{"compound": "activated complex in the gas-phase protolytic reaction between Zn(C2H5)2 and HCl that yields Zn(C2H5)Cl and C2H6", "system": "singlet-state reaction", "method": "ωB97X-D3(BJ)", "magnitude of ν_imag [cm⁻¹]": 958, "sum of Hirshfeld atomic charges Σq over the fragment from reactant 1 [e]": 0.16}
{"compound": "transition state of the gas-phase reaction MoO2Br2 + Si(NH2)4 → MoO(NHSi(NH2)3)(OH)Br2", "system": "singlet path; second reactant: a molecular model of an amino group; surface modeled: silicon nitride", "method": "ωB97X-V", "remark": "another of the model's groups binds in the highest saddle, which may lie too low", "magnitude of ν_imag [cm⁻¹]": 1070, "molybdenum–nitrogen interatomic distance for the additional bond joining the reactants [Å]": 2.45, "Mo–N Mayer BO (additional inter-reactant bond)": 0.35, "sum of Hirshfeld atomic charges Σq over the fragment from reactant 1 [e]": -0.13}
{"compound": "transition state of the gas-phase ligand exchange MoCp(CO)2(NO) + AlCl3 → MoCl(CO)2(NO) + AlCpCl2", "system": "singlet PES, step 1/2", "method": "ωB97X-D3(BJ)", "magnitude of ν_imag [cm⁻¹]": 91, "sum of Hirshfeld atomic charges Σq over the fragment from reactant 1 [e]": 0.29}
{"compound": "transition state for the gas-phase silylation reaction In(CH3)3 + SiH2Cl2 → In(SiHCl2)(CH3)2 + CH4", "system": "singlet-state reaction", "method": "ωB97X-D3(BJ)", "magnitude of ν_imag [cm⁻¹]": 1472, "indium–hydrogen interatomic distance for the additional bond joining the reactants [Å]": 1.90, "In–H Mayer BO (additional inter-reactant bond)": 0.16, "sum of Hirshfeld atomic charges Σq over the fragment from reactant 1 [e]": 0.12}
{"compound": "transition state of the gas-phase abstraction Ru(cymene)(chd) + OH → Ru(cyclo[C(CH(CH3)2)CHCHC(CH2)CHCH])(chd) + H2O", "system": "doublet path; chd: 1,3-cyclohexadiene, cymene: p-cymene", "method": "ωB97X-D3(BJ)", "magnitude of ν_imag [cm⁻¹]": 1437, "ruthenium–oxygen interatomic distance for the additional bond joining the reactants [Å]": 2.15, "Ru–O Mayer BO (additional inter-reactant bond)": 0.45, "sum of Hirshfeld atomic charges Σq over the fragment from reactant 1 [e]": 0.15, "spin density summed over the first reactant's atoms": 0.94}
{"compound": "transition state of the gas-phase reaction Al(CH3CH(CH3)O)(CH3)2 + Si(NH2)4 → Al(NHSi(NH2)3)(CH3CH(CH3)O)(CH3) + CH4", "system": "singlet path; second reactant: a molecular model of an amino group; surface modeled: silicon nitride", "method": "ωB97X-D3(BJ)", "magnitude of ν_imag [cm⁻¹]": 1528, "aluminum–hydrogen interatomic distance for the additional bond joining the reactants [Å]": 1.77, "Al–H Mayer BO (additional inter-reactant bond)": 0.21, "sum of Hirshfeld atomic charges Σq over the fragment from reactant 1 [e]": 0.00}
{"compound": "TiF4 + Zn(C2H5)2 → Ti(C2H5)F3 + Zn(C2H5)F ligand-exchange transition state in the gas phase", "system": "singlet-state reaction", "method": "ωB97X-D3(BJ)", "magnitude of ν_imag [cm⁻¹]": 59, "titanium–zinc interatomic distance for the additional bond joining the reactants [Å]": 2.78, "Ti–Zn Mayer BO (additional inter-reactant bond)": 0.13, "sum of Hirshfeld atomic charges Σq over the fragment from reactant 1 [e]": -0.23}
{"compound": "TaI5 + AlH3 → TaHI4 + AlH2I ligand-exchange transition state in the gas phase", "system": "singlet PES, step 2/2", "method": "ωB97X-D3(BJ)", "magnitude of ν_imag [cm⁻¹]": 132, "tantalum–aluminum interatomic distance for the additional bond joining the reactants [Å]": 3.18, "Ta–Al Mayer BO (additional inter-reactant bond)": 0.23, "iodine–aluminum interatomic distance for the additional bond joining the reactants [Å]": 2.94, "I–Al Mayer BO (additional inter-reactant bond)": 0.32, "sum of Hirshfeld atomic charges Σq over the fragment from reactant 1 [e]": 0.14}
{"compound": "the transition state of the gas-phase reaction NH3 + SiH(OSiH3)3 → H2 + Si(NH2)(OSiH3)3", "system": "singlet path; second reactant: a molecular model of a hydride; surface modeled: silica", "method": "ωB97X-D3(BJ)", "magnitude of ν_imag [cm⁻¹]": 927, "sum of Hirshfeld atomic charges Σq over the fragment from reactant 1 [e]": 0.28}
{"compound": "transition state of the gas-phase reaction Hf(CH3O)3Cp + Si(OH)(NH2)3 → Hf(OSi(NH2)3)(CH3O)2Cp + CH3OH", "system": "singlet path; second reactant: a molecular model of a silanol on nitride; surface modeled: silicon nitride", "method": "ωB97X-D3(BJ)", "magnitude of ν_imag [cm⁻¹]": 724, "sum of Hirshfeld atomic charges Σq over the fragment from reactant 1 [e]": 0.02}
{"compound": "transition state of the gas-phase ligand exchange Al(CH3)2Cl + SiH3N(CH3)2 → Al(N(CH3)2)(CH3)Cl + SiH3CH3", "system": "singlet-state reaction", "method": "ωB97X-D3(BJ)", "magnitude of ν_imag [cm⁻¹]": 277, "aluminum–silicon interatomic distance for the additional bond joining the reactants [Å]": 2.73, "Al–Si Mayer BO (additional inter-reactant bond)": 0.18, "sum of Hirshfeld atomic charges Σq over the fragment from reactant 1 [e]": -0.02}
{"compound": "the transition state of the gas-phase protolysis Ru(C2H5)Cp(CO)2 + N2H4 → Ru(NH2NH)Cp(CO)2 + C2H6", "system": "singlet path", "method": "ωB97X-D3(BJ)", "magnitude of ν_imag [cm⁻¹]": 1472, "ruthenium–hydrogen interatomic distance for the additional bond joining the reactants [Å]": 1.94, "Ru–H Mayer BO (additional inter-reactant bond)": 0.14, "sum of Hirshfeld atomic charges Σq over the fragment from reactant 1 [e]": -0.17}
{"compound": "transition state of the gas-phase ligand exchange Ir(acac)(CO)2 + Si2H6 → IrH(CO)2 + CH3C(O)CHC(CH3)OSiH2SiH3", "system": "singlet path, step 2 of 2; acac: acetylacetonate", "method": "ωB97X-D3(BJ)", "magnitude of ν_imag [cm⁻¹]": 202, "iridium–silicon interatomic distance for the additional bond joining the reactants [Å]": 2.49, "Ir–Si Mayer BO (additional inter-reactant bond)": 0.67, "sum of Hirshfeld atomic charges Σq over the fragment from reactant 1 [e]": 0.13}
{"compound": "activated complex in the gas-phase protolytic reaction between TiBr4 and N2H4 that yields Ti(NH2NH)Br3 and HBr", "system": "singlet PES, step 2/2", "method": "ωB97X-D3(BJ)", "magnitude of ν_imag [cm⁻¹]": 584, "sum of Hirshfeld atomic charges Σq over the fragment from reactant 1 [e]": -0.34}
{"compound": "transition state of the gas-phase oxidative addition Rh(EtCp) + NH3 → RhH(EtCp)(NH2)", "system": "triplet pathway", "method": "ωB97X-D3(BJ)", "magnitude of ν_imag [cm⁻¹]": 1081, "sum of Hirshfeld atomic charges Σq over the fragment from reactant 1 [e]": 0.07, "spin density summed over the first reactant's atoms": 1.66}
{"compound": "activated complex in the gas-phase protolytic reaction between WCl5 and CH3OH that yields W(CH3O)Cl4 and HCl", "system": "on the doublet surface", "method": "ωB97X-D3(BJ)", "magnitude of ν_imag [cm⁻¹]": 870, "sum of Hirshfeld atomic charges Σq over the fragment from reactant 1 [e]": -0.11, "spin density summed over the first reactant's atoms": 1.00}
{"compound": "first-order saddle point along the gas-phase oxidative-addition pathway from RhCl(CO) + SiH2Cl2 to Rh(SiH2Cl)Cl2(CO)", "system": "singlet PES, step 1/2", "method": "ωB97X-D3(BJ)", "magnitude of ν_imag [cm⁻¹]": 24, "sum of Hirshfeld atomic charges Σq over the fragment from reactant 1 [e]": -0.16}
{"compound": "transition state of the gas-phase silylation Rh(CH2CHCHCH2)Cp + SiH4 → Rh(CH2CHCHCH2)(SiH3) + CpH", "system": "singlet-state reaction", "method": "ωB97X-D3(BJ)", "magnitude of ν_imag [cm⁻¹]": 887, "rhodium–hydrogen interatomic distance for the additional bond joining the reactants [Å]": 1.65, "Rh–H Mayer BO (additional inter-reactant bond)": 0.47, "sum of Hirshfeld atomic charges Σq over the fragment from reactant 1 [e]": 0.13}
{"compound": "transition state of the gas-phase abstraction Ru(C2H5)Cp(CO)2 + CH3 → Ru(C2H4)Cp(CO)2 + CH4", "system": "on the doublet surface", "method": "ωB97X-D3(BJ)", "magnitude of ν_imag [cm⁻¹]": 1661, "sum of Hirshfeld atomic charges Σq over the fragment from reactant 1 [e]": 0.04, "spin density summed over the first reactant's atoms": 0.47}
{"compound": "transition state for the gas-phase silylation reaction Ti(CH3)Cl3 + SiH4 → Ti(SiH3)Cl3 + CH4", "system": "singlet-state reaction", "method": "ωB97X-D3(BJ)", "magnitude of ν_imag [cm⁻¹]": 1030, "titanium–hydrogen interatomic distance for the additional bond joining the reactants [Å]": 1.76, "Ti–H Mayer BO (additional inter-reactant bond)": 0.31, "sum of Hirshfeld atomic charges Σq over the fragment from reactant 1 [e]": -0.04}
{"compound": "BCl3 + AlI3 → BCl2I + AlClI2 ligand-exchange transition state in the gas phase", "system": "singlet PES, step 2/2", "method": "ωB97X-D3(BJ)", "magnitude of ν_imag [cm⁻¹]": 160, "sum of Hirshfeld atomic charges Σq over the fragment from reactant 1 [e]": -0.09}
{"compound": "transition state of the gas-phase protolysis Pt(MeCp)(CH3)3 + HI → Pt(MeCp)(CH3)2I + CH4", "system": "singlet PES, step 1/2", "method": "ωB97X-D3(BJ)", "magnitude of ν_imag [cm⁻¹]": 942, "platinum–hydrogen interatomic distance for the additional bond joining the reactants [Å]": 1.85, "Pt–H Mayer BO (additional inter-reactant bond)": 0.20, "sum of Hirshfeld atomic charges Σq over the fragment from reactant 1 [e]": 0.43}
{"compound": "the transition state of the gas-phase oxidative addition MoCl4 + N2H4 → Mo(NH2)2Cl4", "system": "triplet path, step 2 of 2", "method": "ωB97X-D3(BJ)", "magnitude of ν_imag [cm⁻¹]": 1016, "sum of Hirshfeld atomic charges Σq over the fragment from reactant 1 [e]": -0.21, "spin density summed over the first reactant's atoms": 1.45}
{"compound": "activated complex in the gas-phase protolytic reaction between TiI4 and N2H4 that yields Ti(NH2NH)I3 and HI", "system": "singlet PES, step 2/2", "method": "ωB97X-D3(BJ)", "magnitude of ν_imag [cm⁻¹]": 657, "sum of Hirshfeld atomic charges Σq over the fragment from reactant 1 [e]": -0.27}